compound & symmetry & method & E$_{form}$ [eV per atom] \\
\hline
half-Heusler NaCdAs & - & RPA@r²SCAN & -0.43 \\
Cu$_{2}$GeSSe$_{2}$ & Cmc2$_{1}$ & PET-OMat-S (machine-learned potential) & -0.25 \\